Computed values

rigid-ion Morse (force field) predicts that hexagonal ZnTiO3 has a mean atomic volume of 10.4 Å3/atom.